DFT results

r²SCANh predicts that Cl4CsLiZn (space group I-4, #82) has an E_form of -1.89 eV atom⁻¹.